| formula | space group | system | method | remark | result |
|---|---|---|---|---|---|
| wurtzite GaN | P63mc | Cd on Ga's site next to interstitial Ga, charge +1, spin 1/2, about Cs symmetry, nucleus: N with 3 Ga at 1.90 to 1.92 Å and 1 Cd at 2.21 Å, 2.73 Å from the atom with the most spin, mean of 2 alike | r2SCAN on HSE06 geometries | this charge is never the stable one | quadrupole coupling eQVzz/h of ¹⁴N -0.77 MHz; net spin on the atom (in its Voronoi cell) 0.104 electrons |
| F-bearing amorphous SiO2, rearranged | - | one impact of a neutral 35 eV Ar atom, incident along the normal, aimed at a point 0.1 Å from the highest atom, which is F, on a line that passes 0.10 Å from F 0.8 Å above the top and 1.02 Å from Si 0.4 Å below the top, slab at 0 K, at the moment of the greatest force on the projectile | PBEsol on r2SCAN geometries | not checked against measurements; one trajectory, not a mean; a learned potential made the glass | potential energy (relative to the slab at rest and the projectile far away) 13.57 eV |
| amorphous InGaZnO_x (In/Ga/Zn molar ratio 3/1/1) | - | O atom (bonded to 1 In, 1 Ga and 1 Zn; 2.90 Å from the defect) at an O vacancy holding one H (charge +1; as H on metal; the missing O was bonded to 4 In; nearest metals In at 2.1 Å, In at 2.2 Å, In at 2.6 Å, In at 2.6 Å and In at 3.7 Å) | HSE06 on r2SCAN geometries | such values missed their lab check; a learned potential made the glass | quadrupole coupling C_Q of ¹⁷O 4.73 MHz |
| beta-Ga2O3 | C2/m | Li_Ga-v_O pair, charge +1, spin 1/2, on the Ga site with 4 O at a mean 1.84 Å and the O site with 3 Ga at a mean 1.91 Å, about C1 symmetry, nucleus: Ga with 6 O at 1.92 to 2.07 Å, 2.03 Å from the atom with the most spin | HSE06 | - | quadrupole coupling eQVzz/h of ⁶⁹Ga -10.8 MHz; field-gradient asymmetry η 0.87; net spin on the atom (in its Voronoi cell) -0.006 electrons; net s spin on the atom (in its PAW sphere) -0.003 electrons; net p spin on the atom (in its PAW sphere) -0.006 electrons |
| GaSb (F-43m) with O on 6.25% of the Sb sites (1.1×10²¹ cm⁻³) | - | periodic array of neutral dopants, at the undoped r2SCAN+rVV10 lattice, site symmetry 3m, no spin-orbit coupling | LAK on r2SCAN geometries | not checked against measurements; another form is close in energy, and other methods may prefer it; its carriers are neither clearly free nor bound | calculated mean energy of the impurity band in the gap (above the valence band edge) 0.65 eV; calculated bottom of the impurity band in the gap (above the valence band edge) 0.00 eV; calculated top of the impurity band in the gap (above the valence band edge) 0.87 eV; filling of the impurity band in the gap 50 %; share on O of the impurity band in the gap 5 %; share on O's neighbors of the impurity band in the gap 29 % |
| bulk GaSb (F-43m) in which 3.12% of the gallium sites are occupied by mercury (impurity density 5.5×10²⁰ cm⁻³) | - | neutral dopants periodically arranged on sites of -43m symmetry, undoped lattice constants from r2SCAN+rVV10 | r2SCAN | not checked against measurements | mean nearest-neighbor distance of Hg 2.732 Å; displacement of Hg from the lattice site 0.00 Å; mean nearest-neighbor distance of the replaced atom in the undoped host 2.643 Å |
| excess oxygen atom in a-W2C | - | one simulation box, energy maximum along the lowest-barrier percolating route, surrounded by W at 1.91, 1.93 and 1.96 Å, before zero-point correction | RPBE on rescaled r2SCAN geometries | not checked against measurements; a most stable site has a host atom moved to another place, and a lower one may have been missed; for H in metallic glasses such barriers are mostly above the measured ones; a learned potential made the glass | activation energy of diffusion 3.37 eV |
| interstitial O near the interface of monoclinic HfO2(001) on amorphous SiO2 | - | 2.2 Å into the monoclinic HfO2 from interface 1, bonded to 2 Hf + 1 O at charge +2, bonded to 2 Hf + 1 Si at charge -2 | r2SCAN | one site in one model; a metastable level in HSE06; the defect moves or rebonds away from this site; not converged with the cell's size; its depth differs with its charge; the same calculation in HSE06 missed its lab check | transition level above valence band of monoclinic HfO2 (0/-1) 1.34 eV; transition level above valence band of monoclinic HfO2 (-1/-2) 1.03 eV |
| monoclinic HfO2 | P2_1/c | H_i-O_i pair, total magnetization (μB): 1 for q = 0, 0 for q = -1 | HSE06 | one charge is never the lowest (negative U); such energies were too low in their lab check | vertical emission energy if radiative (electron capture at charge 0) 2.35 eV; vertical photoionization energy (electron release from charge -1) 5.53 eV |
| interstitial oxygen near the interface between amorphous Al2O3 and the underlying amorphous In3GaZn2O8 | - | 2.2 Å inside amorphous Al2O3 from interface 1, 1×Al + 1×In + 1×O bonding in charge state +2, 2×Al + 1×In in charge state -2 | TASK | one site in one model; the defect moves or rebonds away from this site; not converged with the cell's size; its depth differs with its charge; the same calculation in HSE06 missed its lab check | transition level above valence band of amorphous In3GaZn2O8 (-1/-2) 1.24 eV |
| α-Al2O3 | R-3c | Hf on Al's site next to Hf on Al's site, charge -1, spin 1/2, about Ci symmetry, nucleus: Al with 6 O at 1.74 to 2.05 Å, 3.34 Å from the atom with the most spin, mean of 2 alike | r2SCAN on HSE06 geometries | the isotropic part lacks core polarization | isotropic ²⁷Al hyperfine coupling a 21.1 MHz; axial ²⁷Al hyperfine coupling b (A∥ = a + 2b) 1.16 MHz |
| glassy InGaZnO4 | - | O atom (bonded to 1 In, 1 Ga and 1 Zn; 2.73 Å from the defect) at an O vacancy holding one H (charge -1; as H on metal; the missing O was bonded to 1 In, 2 Ga and 1 Zn; nearest metals Ga at 1.5 Å, Zn at 1.7 Å, In at 2.4 Å, Ga at 2.5 Å and Ga at 2.9 Å) | LAK on r2SCAN geometries | such values missed their lab check; a learned potential made the glass; it may ionize in a larger cell; metals trap two of the electrons, and in HSE06 such forms are almost never as stable as charge +1 | quadrupole coupling C_Q of ¹⁷O 4.85 MHz |
| C | Fd-3m | Zr on C's site, net spin 0 μB at charge 0 and 1 μB at charge -1 | DD-r2SCAN + one-dimensional multiphonon theory with HSE06 coupling | such values missed their lab check badly, and real capture can be far faster | direct multiphonon capture cross-section at 300 K (electron capture at charge 0) 6.5e-15 cm² |
| SiCl2 on Mo3Si(110) with Si termination and an O precoverage of 11.8 per nm² | - | cell cross-section 1.35 nm^2 | rev-vdW-DF2 | the surface itself rearranges; the layer rearranges into a higher form than its reference, and a lower one may exist; the layer has a lower arrangement that the search missed | shortest bond from adsorbate Si to surface Mo 2.35 Å; Cl-Si bond length within the adsorbate 2.06 Å |
| orthorhombic RhSi | Pnma | Li_Si | r2SCAN | not checked against measurements | solution energy (against bulk Li and bulk Si) 1.65 eV |
| amorphous InGaZnO_x (In/Ga/Zn molar ratio 4/1/1) | - | O atom (neighbours Zn at 1.97 Å (which has 5 O), In at 2.05 Å (5 O), In at 2.13 Å (6 O)), quenched, defect-free, sample ID 7, 1 eV broadening applied, energy calibrant: measured ZnO peak | r2SCAN with a full core hole | such values missed their lab check; a learned potential made the glass | onset of the O K-edge absorption (where the cross-section reaches 0.25 Mb) 531.13 eV; centroid of the O K-edge absorption (over 528 to 548 eV) 538.40 eV; peak energy of the O K-edge absorption (1st of 3 peaks) 534.0 eV; peak energy of the O K-edge absorption (2nd of 3 peaks) 537.8 eV; peak energy of the O K-edge absorption (3rd of 3 peaks) 543.1 eV |
| hydroxylated rutile SnO2(110) with 4.7 on-top OH and 4.7 bridging OH per square nanometre | - | reaction O-H* + InCp → O-In* + CpH (first ligand exchange), periodic surface cell, 1.29 nm² | rev-vdW-DF2//r2SCAN+rVV10 | not checked against measurements; a bond of the adsorbed molecule has already changed; sensitive to the slab's thickness | adsorption energy before reaction (negative if bound) -1.55 eV |
| reaction WOCl4(g) + 2/3 CH3CH2OH(g) → W(s) + 1/3 CO2(g) + CO(g) + 4 HCl(g) | - | - | ωB97M(2) with measured sublimation enthalpies | the same calculation in ωB97M-V missed its lab check | reaction enthalpy at 298 K 2.65 eV |
| crystalline BAs (F-43m) containing 3.12 Sn_B impurities per hundred B sites (1.1×10²¹ cm⁻³) | - | neutral dopants arranged periodically, fixed undoped r2SCAN cell, without spin-orbit interaction | LAK on r2SCAN geometries | not checked against measurements | Fermi level above the conduction band edge (undoped host with as many electrons in rigid bands) 0.292 eV; density of states at the Fermi level (undoped host with as many electrons in rigid bands) 6.6e+21 per eV per cm³ |
| cyclo[CH(SiI3)CHCHCHCH] on Mo/Si-terminated (110)-oriented tetragonal MoSi2 | - | - | RPBE//rev-vdW-DF2 | the same calculation in rev-vdW-DF2 missed its lab check on binding energies; some starts fell apart, so it may be short-lived | harmonic free energy of adsorption at 10 Pa (200 °C) 0.29 eV; harmonic free energy of adsorption at 10 Pa (300 °C) 0.58 eV; harmonic free energy of adsorption at 10 Pa (400 °C) 0.87 eV |
| V_O close to an interface of Si(001)/SiO2/Al-doped HfO2 | - | 0.8 Å into the amorphous SiO2 from interface 2, the first interface of SiO2 with HfO2, total charge 0, reaction: Si-Si + a free H atom → Si• + H-Si, or a bridge of H | r2SCAN+rVV10 | one path at one site in one model; may include a change elsewhere in the stack; the start is hardly a minimum; not checked against measurements | energy of the initial state relative to the neutral site alone and a free H atom -0.10 eV |
| bare Ta(110) | - | surface Ta atom (bonded to 10 Ta, and to O of the adsorbate; level with the adsorbate-free surface's top heavy atom; one of 5 alike) beside reacted O3 (split into 3 × O (on Ta)), coverage 0.81 per nm² | PBEsol ΔSCF on r2SCAN+rVV10 geometries | other products may be lower | core-level Ta 4f7/2 binding energy (from the Fermi level, calibrated to one measured line) 22.28 eV; core-level Ta 4f7/2 binding-energy shift (relative to the substrate's own line) 0.71 eV |
| galena (PbS) | Fm-3m | Li_Pb, Δμ_i = 0 for all elements, relative to the elemental phases | r2SCAN+rVV10 with HSE06 band edges | not checked against measurements | formation energy with Fermi level in mid gap -1.02 eV; most stable charge with Fermi level in mid gap -1 e |
| amorphous In-Zn-O with In:Zn = 5:1 | - | In atom (bonded to 5 O; 2.77 Å from the defect) at interstitial H (charge +1; as a hydroxyl; nearest metals In at 2.6 Å, In at 2.8 Å, In at 2.9 Å, In at 2.9 Å and In at 3.1 Å) | r2SCAN | not checked against measurements; a learned potential made the glass; without the cell's charged background, about 0.2 eV higher per unit of positive charge; with the core hole its sign may differ | initial-state In 1s binding-energy shift (relative to its element's mean in the defect-free film) 0.33 eV; initial-state In 1s binding-energy shift (relative to the same atom without the defect) 0.14 eV |